DFT results

NbVNi6 (P-6m2, No. 187) by r²SCAN => mean density of states in a window of roughly ±0.2 eV centred on EF 0.697 states/eV per atom
Nb2Fe3Ni (R-3m, No. 166), 120° spin structure by GGA-PBEsol (remark: doubtful) => mean density of states in a window of roughly ±0.2 eV centred on EF 1.581 states/eV per atom